With DFT-PBEsol, we obtain for a (110) slab of NaSi₂N₃ (Cmc2₁, #36) (film 9.5 angstroms in thickness) a VBM depth below vacuum of 4.50 eV.

With DFT (LDA), we obtain for a freestanding sheet of As₂Se₃ (arsenic selenide) (C2/m, #12) (layer number N = 1) a VBM depth below vacuum of 5.36 eV.